Crystal; Symmetry; Case; Method; Remark; Surface energy γ [J/m²]
InGaS2Se(010) surface; Cm; 3.8 Å thick layer; PBEsol; -; 0.35
V3Mo(110) surface; Cmcm; 9.8 Å thick layer; rev-vdW-DF2; doubtful: it includes the strain energy of another functional's geometry; 3.04